Computed values

We ran transition-state theory on RPBE with PBEsol's prefactor on a single Bi adatom at an A step (with a square microfacet) of Ru(0001) (remark: the same calculation in r2SCAN+rVV10 missed its lab check on barriers) and found that its rate per path of descending the step by a hop (25 °C) is 2.1e+06 s⁻¹, its rate per path of descending the step by a hop (100 °C) is 2.9e+07 s⁻¹, its rate per path of descending the step by a hop (250 °C) is 5.7e+08 s⁻¹ and its rate per path of descending the step by a hop (400 °C) is 3e+09 s⁻¹. We ran transition-state theory on PBEsol with r2SCAN+rVV10's prefactor on a single Cr adatom at a densely packed step edge of Pt(100) (remark: the same calculation in r2SCAN+rVV10 missed its lab check on barriers) and found that its rate per path of descending the step by a hop (25 °C) is 7.1e-08 s⁻¹, its rate per path of descending the step by a hop (100 °C) is 0.00068 s⁻¹, its rate per path of descending the step by a hop (250 °C) is 23 s⁻¹ and its rate per path of descending the step by a hop (400 °C) is 7600 s⁻¹.